First-principles data

Formula	Case	Method	Remark	Distance from the attacked Ge to the leaving O [Å]	Distance from the attacked Ge to the molecule's F [Å]	Distance from the molecule's F to the transferred H [Å]	Distance from the leaving O to the transferred H [Å]
GeO$_2$ in non-crystalline form	reaction Ge-O + HF → Ge-F + H-O of one molecule with one Ge-O bond, at one 1.77 Å bond picked for a low product, with the attacked Ge bonded to 4 O, and the leaving O to 2 Ge at an angle of 114° to the bond, in the product	r²SCAN+rVV10	a learned potential made the glass	3.03	1.72	3.47	0.98